First-principles data

fifth transition state in the aqueous cleavage of the Si-Ge bond of SiF3-GeH3 (a cluster model of SiGe) by OH⁻, 3 further explicit waters, etchant at 1 mol/L, associative path; at this point: H transfer by B3LYP-D4/C-PCM → Si-Ge distance (bond to the leaving group) 4.198 Å, magnitude of the imaginary frequency 869 cm-1
anatase TiO2, Cu_{Ti}, charge 0, spin 3/2, about C2v symmetry, nucleus: O with 2 Ti at 1.92 Å and 1 Cu at 1.97 Å, 1.97 Å from the atom with the most spin by r²SCAN on HSE06 geometries (remark: a lower, rearranged state exists; in a test radical the isotropic part was over 25% off the all-electron value) → isotropic ¹⁷O hyperfine coupling a -20.1 MHz, axial ¹⁷O hyperfine coupling b (A∥ = a + 2b) -10.9 MHz
gaseous Ir(CO)(NO), name: carbonyl(nitrosyl)iridium by binary-encounter-Bethe (BEB) theory on Hartree-Fock orbitals with an ωB97M-V threshold (remark: not checked against measurements; its ionization threshold is unsure; Hartree-Fock's electronic state may differ from DFT's) → total electron-impact ionization cross section at 70 eV 11.3 Å², total electron-impact ionization cross section at 100 eV 11.3 Å², total electron-impact ionization cross section at 200 eV 9.47 Å², total electron-impact ionization cross section at 500 eV 5.84 Å², total electron-impact ionization cross section at 1000 eV 3.61 Å²
HCN* dissociation to CH* + N* on Si-terminated RhSi(011), a MnP-type structure indexed with b < a < c by rev-vdW-DF2 (remark: not checked against measurements) → reaction energy (each species adsorbed separately) 1.34 eV